Calculated properties

Formula  Space group  System  Method  Remark  Result
K2PbSnCl6  P4/mmm  -  PBE+SOC  -  harmonic mean of the directional hole effective masses 0.119 mₑ
monoclinic Li5SbO5  No. 12  -  DFT (PBE)  doubtful  harmonic mean of the directional hole effective masses 1.605 mₑ
rhombohedral perovskite LAO  -  +1% biaxial strain parallel to (11-20)  PBE+D3(BJ)  -  harmonic mean of the directional hole effective masses 1.405 mₑ
orthorhombic Zn4SSe2Te  No. 25  uniaxial [100] strain of -2%  DFT (PBE)  doubtful  harmonic mean of the directional hole effective masses 0.255 mₑ
trigonal ZrGeSi2O8  No. 143  under 2 GPa  DFT (PBE)  doubtful  harmonic mean of the directional hole effective masses 2.722 mₑ
BaSr2Zr3O9  P-3m1  -  AM05  -  harmonic mean of the directional hole effective masses 1.216 mₑ
orthorhombic ordered Mg0.25Cd0.75Te  No. 38  -  WC  -  harmonic mean of the directional hole effective masses 0.203 mₑ
P-gold monobromide  -  +2.4% biaxial strain parallel to (001)  DFT (PBE)  -  harmonic mean of the directional hole effective masses 0.659 mₑ
tetragonal Sr2HfTiO6  No. 87  +2.4% biaxial strain parallel to (001)  DFT (PBE)  doubtful  harmonic mean of the directional hole effective masses 1.676 mₑ
monoclinic WMo3S5Se3  No. 8  +0.8% biaxial strain parallel to (100)  PBE+D3(BJ)  -  harmonic mean of the directional hole effective masses 0.736 mₑ; strain energy 1.853 meV per atom; average in-plane stress (tensile positive) 2.019 GPa
hexagonal MgCd2S3  No. 186  -  DFT (PBE)  -  harmonic mean of the directional hole effective masses 0.468 mₑ
monoclinic LiAg7O4  No. 12  -  DFT (PBEsol)  -  harmonic mean of the directional hole effective masses 0.445 mₑ
MgFBr  P63/mmc  -  DFT (r2SCAN)  -  harmonic mean of the directional hole effective masses 1.647 mₑ
tetragonal RbScTi2O6  No. 121  under 2.5 GPa  DFT (r2SCAN)  -  harmonic mean of the directional hole effective masses 1.107 mₑ
LiAg3Cl2Br2  P4mm  -  PW91  -  harmonic mean of the directional hole effective masses 0.567 mₑ
Ga3AlO6  Cm  +2% uniaxial strain along [010]  DFT-LDA  doubtful  harmonic mean of the directional hole effective masses 4.517 mₑ
calcite-type sodium nitrate  -  -  DFT (r2SCAN)  doubtful  harmonic mean of the directional hole effective masses 6.781 mₑ
Pb3Zr2TiO9  Amm2  -  LAK  -  harmonic mean of the directional hole effective masses 0.617 mₑ
rhombohedral AuBiSSe  No. 160  under 3 GPa  vdW-DF-cx  -  harmonic mean of the directional hole effective masses 0.595 mₑ
monoclinic In2GeHfO7  No. 8  -  DFT (PBE)  doubtful  harmonic mean of the directional hole effective masses 2.290 mₑ
orthorhombic LiCuO  No. 67  -  DFT-LDA  -  harmonic mean of the directional hole effective masses 0.851 mₑ
rhombohedral ordered Sr0.5Ca0.5O  No. 166  uniaxial [0001] strain of -1.2%  DFT (PBEsol)  -  harmonic mean of the directional hole effective masses 0.824 mₑ
SnGeSi2O8  C2  +2.4% biaxial strain in the (100) plane  DFT-LDA  doubtful: it relaxed to a cell whose proportions differ from the given one's by over 8%  harmonic mean of the directional hole effective masses 2.990 mₑ; strain energy 1.804 meV per atom; average in-plane stress (tensile positive) 0.974 GPa
tetragonal lithium hydroxide  No. 129  -2% biaxial strain parallel to (001)  DFT-LDA  -  harmonic mean of the directional hole effective masses 1.637 mₑ; strain energy 1.861 meV per atom; average in-plane stress (tensile positive) -1.862 GPa